Computed values

[optB86b-vdW] a bilayer of SnSSe (Se-Sn-S from the bottom) on GaSe midway between AbbA BaC and AbbA CbA stacking, sites lettered from the bottom, anions in capitals, strained to a common lattice (remark: not checked against measurements): Δφ (electrostatic potential in vacuum, above minus below) = -409.3 mV